Simulation summary

Within DFT (r2SCAN), an In atom (bonded to 5 O; 2.95 Å from the defect) at an O vacancy (charge +2; the missing O was bonded to 4 In; nearest metals In at 2.2 Å, In at 2.5 Å, In at 2.9 Å, In at 3.0 Å and In at 3.6 Å) in In$_{2}$O$_{3}$ (amorphous) (remark: not checked against measurements; a learned potential made the glass; without the cell's charged background, about 0.2 eV higher per unit of positive charge; with the core hole its sign may differ) is found to have an initial-state In 1s core-level binding energy shift relative to the In average in the defect-free film of 0.15 eV and an initial-state In 1s core-level shift (CLS) from the same atom's binding energy in the pristine structure of 0.25 eV.
Within harmonic transition-state theory on rev-vdW-DF2, the reaction CCCCC* → CCC* + C2* on Si-terminated tetragonal WSi2(112) (remark: this method missed its lab check on barriers; the surface itself rearranges) is found to have a 200 °C forward rate constant, log10(k/s⁻¹) of -7.0, a 300 °C forward rate constant, log10(k/s⁻¹) of -3.4, a 400 °C forward rate constant, log10(k/s⁻¹) of -0.8 and a log10 of the reverse rate constant in s⁻¹ at 300 °C, per site at unit coverages of 3.2.
a 5-atom Ag cluster on bare TiN(100) (unreacted with the surface) was studied in DFT-PBEsol (remark: the same calculation in r2SCAN+rVV10 missed its lab check; a larger cell may hold a lower, longer shape), where its energy of the heaped or upright form less the flat-lying form equals 0.00 eV.
A pair made of Sn-site Ti and a vacancy on the Sn sublattice (TiSn–VSn) in cassiterite (tin(IV) oxide) (most stable configuration on the diffusion path) was studied in DFT-PBEsol (remark: not checked against measurements), where its relaxation volume ΔV$_{rel}$ of the -4 charge state, Fermi energy at the valence band edge equals 6.5 Å3 and its defect relaxation volume in charge state -4 at E$_{F}$ = E$_{CBM}$ equals -27.8 Å3.
Within rev-vdW-DF2, Se on S's site in free-standing monolayer 2H-WS2 (remark: a lower bound, as the guest's own compounds aren't counted; not checked against measurements) is found to have a formation energy of the neutral defect (W-rich, Se from solid Se) of -0.74 eV and a formation energy of the neutral defect (S-rich, Se from solid Se) of 0.50 eV.
The reaction Ta-O + H2O → Ta-OH + H-O of one molecule with one Ta-O bond in amorphous phase of Ta$_{2}$O$_{5}$ (scissile bond of 1.92 Å chosen to give a low-energy product, attacked Ta center 6-fold coordinated by O, departing O 2-fold by Ta with a bond angle of 143°) was studied in transition-state theory on r²SCAN+rVV10 (remark: not checked against measurements; a learned potential made the glass; other bonds change too; may be several orders of magnitude too high; the search is unsure in glasses with a metal; includes the molecule's move from another atom, where it may react more easily; the attacked bond doesn't fully break; no tunnelling or back reaction), where its decadic logarithm of the rate coefficient in s⁻¹ for a molecule in the site neighbouring the bond at 25 °C equals -6.4.
A Mo interstitial (Mo$_{i}$) in monoclinic hafnium(IV) oxide (space group #14) (charge +1, spin 1/2, about C1 symmetry, nucleus: O with 1 Mo at 2.10 Å and 3 Hf at 2.10 to 2.18 Å, 2.1 Å from the atom with the most spin) was studied in PBEsol on HSE06 geometries, where its isotropic ¹⁷O HFCC equals 0.33 MHz, its uniaxial hyperfine constant b of the oxygen-17 nucleus (A∥ = a + 2b) equals -3.09 MHz, its ¹⁷O quadrupole coupling constant equals -2.17 MHz and its spin-up minus spin-down electron count in the atom's Voronoi cell equals 0.027 electrons.
hydrogen diffusion from below toward the Ru(10$\bar{1}$0) surface (1.4 H/nm², most stable site at 2.15–4.3 Å depth → most stable site at depth ≤ 2.15 Å) was studied in RPBE on rescaled rev-vdW-DF2 geometries, where its overall energy barrier without zero-point correction equals 0.68 eV.
Within hybrid DFT (HSE06), a Mo interstitial (Mo$_{i}$) in GaSb (gallium(III) antimonide) is found to have a minimum Mo–Ga interatomic distance in charge state +2 of 2.65 Å, a minimum Mo–Ga interatomic distance in charge state +1 of 2.60 Å and a minimum Mo–Ga interatomic distance in charge state 0 of 2.60 Å.
wurtzite AlN with Sr on 12.5% of the cation sites and Sn on 12.5% of the cation sites (stress-free, one quasi-random Al36Sr6Sn6N48 cell) was studied in r²SCAN+rVV10, where its mean basal-plane Born effective charge of Al (⊥ c) equals 2.60 e, its mean Born dynamical charge of Al along [0001] or [001] (c axis) equals 2.69 e, its mean basal-plane Born effective charge of Sn (⊥ c) equals 3.21 e, its mean Born dynamical charge of Sn along [0001] or [001] (c axis) equals 3.38 e, its mean basal-plane Born effective charge of Sr (⊥ c) equals 2.26 e and its mean Born dynamical charge of Sr along [0001] or [001] (c axis) equals 2.23 e.
the gas-phase reaction CH3CH2SH + cyclo[OSiH2OSiH2] → CH3CH2SSiH2OSiH2OH (second reactant: a molecular model of a siloxane ring of two Si; surface modeled: silica) was studied in transition-state theory with Eckart tunneling on PBE0-D3(BJ)//ωB97X-D3(BJ) (remark: not checked against measurements), where its common logarithm of the high-pressure limiting rate coefficient in cm³ molecule⁻¹ s⁻¹ at 100 °C equals -23.4, its common logarithm of the high-pressure limiting rate coefficient in cm³ molecule⁻¹ s⁻¹ at 200 °C equals -21.6, its common logarithm of the high-pressure limiting rate coefficient in cm³ molecule⁻¹ s⁻¹ at 300 °C equals -20.3 and its common logarithm of the high-pressure limiting rate coefficient in cm³ molecule⁻¹ s⁻¹ at 400 °C equals -19.4.
Within ωB97M-V//r²SCAN+rVV10, SiCl$_{4}$ adsorbed on hydroxylated anatase TiO$_{2}$(001) with 4.7 × 10¹⁴ terminal OH per cm² (0.78 intact molecules per nm²) (remark: not checked against measurements; the real surface's reconstruction is left out) is found to have an E$_{slab}$+ads − E$_{slab}$ − E$_{ads}$,free of -0.77 eV.
Within scalar-relativistic Hartree-Fock, a pair of neutral V and Cs atoms in vacuum (lowest-energy spin-unrestricted solution found) (remark: unlike r2SCAN's) is found to have a N$_{α}$ − N$_{β}$ at R = 0.4 Å of 2, a N$_{α}$ − N$_{β}$ at R = 1.3 Å of 6, a N$_{α}$ − N$_{β}$ at R = 1.4 Å of 6, a N$_{α}$ − N$_{β}$ at R = 1.5 Å of 6, a N$_{α}$ − N$_{β}$ at R = 1.6 Å of 6 and a N$_{α}$ − N$_{β}$ at R = 1.8 Å of 6.
Within r²SCAN-D4/SMD//B3LYP-D4 with 12 explicit outer waters, the formation of [Ga(C$_{3}$H$_{2}$O$_{4}$)(H$_{2}$O)$_{4}$]⁺(aq) from [Ga(C$_{3}$H$_{3}$O$_{4}$)(H$_{2}$O)$_{5}$]²⁺(aq) with release of H⁺ and H$_{2}$O into solution (ligand, in any protonation state: malonate) (remark: the same calculation in ωB97M-V/SMD missed its lab check; the method's mean absolute error on like measurements is 2.6 log units) is found to have a dissociation constant (pKa, 25 °C) of -4.9.
scandium-doped wurtzite GaN (50% of cation sites) (film orientation (0001), biaxial strain +2%, one Ga$_{24}$Sc$_{24}$N$_{48}$ SQS, switching path: uniform, via layered hexagonal) was studied in DFT-PBEsol (remark: not checked against measurements), where its switching barrier E$_{b}$ equals 77.1 meV per formula unit and its total energy change on polarization reversal with the dopant configuration frozen equals 1.9 meV per formula unit.
an additional F atom in a-Mo$_{2}$C (in one cell, at the highest saddle of the easiest endless path, with nearby atoms Mo 2.09, Mo 2.16, Mo 2.20, Mo 2.44, Mo 2.55 Å away, without zero-point energy) was studied in RPBE on rescaled r²SCAN geometries (remark: not checked against measurements; for H in metallic glasses such barriers are mostly above the measured ones; a learned potential made the glass), where its activation energy Q$_{p}$ for permeation from gaseous F$_{2}$ on a per-atom basis equals 0.82 eV and its activation energy for diffusion Q$_{d}$ equals 2.15 eV.
Within B2GP-PLYP-D3(BJ)//ωB97X-D3(BJ), gaseous Me2SO2 (name: dimethyl sulfone) is found to have a vertical ionization energy of 10.80 eV and an adiabatic ionisation energy of 10.59 eV.
Within DFT-PBEsol, O-deficient, Ba-doped monoclinic Hf$_{0.5}$Zr$_{0.5}$O$_{2}$ (P21/c), 6.25% of cation sites holding Ba and 3.12% of O sites empty for charge neutrality (in-plane lattice fixed to the polar phase's (001) plane at -2% biaxial strain, most stable orientation of this phase, one Hf$_{15}$Zr$_{15}$Ba$_{2}$O$_{62}$ special quasirandom structure) (remark: not checked against measurements) is found to have a min(a$_{pc}$, b$_{pc}$, c$_{pc}$) of 4.932 Å, an intermediate pseudocubic lattice parameter of 5.180 Å and a longest pseudocubic axis of 5.372 Å.
Within r²SCAN with HSE06 band edges, Ta-site Al (AlTa) in Ta$_{3}$N$_{5}$ (tritantalum pentanitride) (space group #63) (8f position, CN = 6 (N), average neighbour distance 2.09 Å) is found to have a zero-phonon line for hole capture in charge state +1 of 1.19 eV, a relaxation energy E$_{rel}$ (hole capture, initial charge +1) of 0.70 eV, an average phonon energy for hole capture in charge state +1 of 82 meV, a lower limit of the Huang-Rhys parameter for hole capture at q = +1 of 8.5 and a classical activation barrier to radiationless hole capture at a centre of charge +1 of 0.09 eV.
A pair made of Si-site Sn and a vacancy on the O sublattice (SnSi–VO) in alpha-quartz silicon(IV) oxide (total magnetic moment 1 μB for q = -1 and 0 μB for q = -2) was studied in HISS (remark: the same atoms are lower as another defect), where its offset ΔQ of the potential energy curve minima for charge states -1 and -2 equals 4.16 amu^½ Å and its largest atomic displacement between the -1 and -2 charge states equals 0.42 Å.
Sr in place of Hf at the 180° domain wall on (010) in polar orthorhombic (Pca21) Hf0.5Zr0.5O2 (with the tetragonal pattern reversed and the polar layers in register, which is locally Pbca, cations ordered in planes that alternate along c, charge -2, defect at (0, 0, 0) of the non-polar parent's cell, one defect per 53 Å² of wall) was studied in r²SCAN+rVV10 (remark: not checked against measurements; uncorrected for its images' field, which can attract the wall), where its domain-wall binding energy of the defect (positive = bound) equals 0.101 eV and its magnitude of the energy change of the defect from one domain to the other equals 0.000 eV.
the reaction CH3Cl* → CH3* + Cl* on Al-terminated Al3Ta(110) was studied in rev-vdW-DF2 (remark: not checked against measurements), where its reaction energy with each species adsorbed separately equals -1.78 eV.
Within PBEsol ΔSCF on r²SCAN+rVV10 geometries, a Ru atom (in C12H13Ru; bonded to 7 C, and to 2 Al and Ru of the surface) of reacted (benzene)(1,3-cyclohexadiene)ruthenium (split into C12H13Ru (on Al and Ru) and H (on Ru)) on clean RuAl(110) surface (adsorption density 1.00 nm⁻²) (remark: its lab check passed, but had no case like this; its calibration, in a metal, may not carry over; other products may be lower; less sure for a transition metal in a compound) is found to have an E$_{B}$(Ru 3d5/2) (E$_{F}$ = 0, calibrated to one experimental line) of 279.79 eV.
the aqueous cleavage of the Si-N bond of Si(NH2)3-NHSi(OH)3 (a cluster model of silicon nitride) by HF2⁻ (3 further explicit waters, etchant at 1 mol/L, associative path) was studied in r²SCAN-D4/SMD//B3LYP-D4 (remark: this method missed its lab check), where its Int3 adduct free energy vs. free reactants (25 °C) equals -15.0 kJ mol⁻¹, its Gibbs free energy of the fourth transition state (Si-N bond cleavage) relative to the separated reactants at 25 °C equals -9.0 kJ mol⁻¹ and its Gibbs free energy of the product complex relative to the separated reactants at 25 °C equals -67.4 kJ mol⁻¹.
Within r²SCAN+rVV10, the etch step (*Si)(*SiH)2SiH + H2(g) → (*Si)(*SiH)SiH2 + *SiH2 (H2 breaking the Si-Si chain bond) on Si(110), with one H on each top Si atom (1.25 nm² cell) is found to have a change in surface-normal dipole per cell at the TS vs. the pre-reaction surface (outward positive) of 0.00 e Å and a change in surface-normal dipole per cell with products adsorbed vs. the pre-reaction surface (outward positive) of -0.01 e Å.
Within DFT-PBEsol, yttrium-doped wurtzite GaN (8.33% of cation sites) ((0001) film, -3% biaxial strain, one Ga$_{44}$Y$_{4}$N$_{48}$ SQS) (remark: the same calculation in HSE06 missed its lab check) is found to have a theoretical band gap (counting any defect levels) of 1.98 eV.
the reaction Si3H8* → SiH3SiH2* + SiH3* on Si-terminated CoSi2(111) was studied in harmonic transition-state theory on optB88-vdW//rev-vdW-DF2 (remark: the same calculation in rev-vdW-DF2 missed its lab check on barriers), where its base-10 logarithm of the reactive sticking coefficient at 300 °C equals -7.1.
Within LAK on r²SCAN geometries, an O atom (bonded to 1 Ga and 3 Zn at 1.90 to 2.02 Å) in low-density amorphous structure of InGaZnO$_{4}$ at 5.24 grams per cubic centimetre (defect-free, melt-quenched sample 5) (remark: such values missed their lab check; a learned potential made the glass) is found to have a ¹⁷O quadrupolar coupling constant C_Q of 2.22 MHz.
Within RPBE//rev-vdW-DF2, the reaction SiCl2I2* → SiClI2* + Cl* on Ru/Si-terminated CsCl-type RuSi(110) (remark: the path may rise further; it probably has a faster way to split; only an estimate, as no saddle converged; further bonds break past the saddle; the reactant is unbound in this method, so this means little) is found to have an activation energy from the adsorbed reactant of 0.14 eV.
Within rev-vdW-DF2, atomic N adsorbed on Co/Si-terminated CoSi(100) is found to have a Bader charge on the adsorbate (net) of -1.89 e, a work-function difference between the surface with and without the adsorbate, one adsorbate per 1.17 nm² of 0.10 eV and a wavenumber of the stiffest harmonic adsorbate mode of 711 1/cm.
a slab model of the tetragonal ZrO$_{2}$ (001) surface (P42/nmc, free-standing, 4 cation layers) (orientation given in the axes of a 3.6 × 3.6 × 5.2 Å cell, both faces clean) was studied in HSE06 on r²SCAN+rVV10 geometries (remark: not checked against measurements), where its surface energy (mean of both faces) equals 1.26 J m-2, its total energy relative to the bulk m-phase (P21/c) equals 602.7 meV per cation, its energy of the uncleaved crystal above the bulk monoclinic phase (space group P21/c) equals 95.3 meV per cation and its abs(E$_{vac}$(top face) − E$_{vac}$(bottom face)) equals 0.00 eV.
Within RPBE on r²SCAN geometries, vacancy-assisted Sn migration in CuAl$_{2}$ (copper dialuminide) (space group #140) (substituting for Al, as a complex with a vacant Al site) (remark: not checked against measurements; an upper bound; activation energies built on it missed their lab check) is found to have an activation energy for migration within the (110) plane of 0.73 eV, an upper-bound activation energy for migration in three dimensions of 0.96 eV and an E$_{saddle}$,max (solute hops) − E$_{min}$ (solute–vacancy pair) of 0.64 eV.